Calculated properties

| formula | space group | case | theory | mean outward displacement of first-shell atoms from the defect site [Å] | largest atomic shift in the host crystal [Å] |
|---|---|---|---|---|---|
| Bi3 Ga1 Sc2 | P6̄m2 | neutral Bi vacancy defect (7-fold site), supercell size: 24 atoms | PBE | -0.022 | 0.352 |
| ordered Sn₀.₅Si₀.₅O₂ | Cmmm | neutral Sn on the Si site, supercell size: 24 atoms | PBEsol | 0.174 | 0.205 |